Computed values

1. orthorhombic Ti₁₂AuSn₃ (Pmmm, #47): DFT-r2SCAN calculated Eg (with SOC) 0.00 eV
2. hexagonal LiNdGe (P-62m, #189): DFT-r2SCAN electric field gradient Vzz at Li 0.05 ×10²¹ V/m², Li quadrupolar asymmetry parameter ηQ 0.50, absolute value of eQV_zz/h at the lithium nucleus 0.049 MHz, highest NQR transition frequency for Li 0.026 MHz
3. orthorhombic Y₂WO₆ (P2₁2₁2₁, #19): DFT-r2SCAN energy above the hull (EAH) 25 meV per atom, cohesive energy per atom 6.99 eV per atom, crystallographic density Dx 6.51 g/cm3, formation enthalpy with spin-orbit coupling -3.290 eV per atom [lab value: Y2WO6 (P2/c): formation enthalpy = -2929 kJ/mol; Y2WO6 (P21/m): density = 6630 kg/m³, or 6.63 g/cm³]
4. Mg2RhIrO8 (Cmmm): DFT-r2SCAN unsigned on-site spin magnetic moment (Rh, w/ SOC) 0.72 μB, net μ_spin (SOC) 1.97 μB per formula unit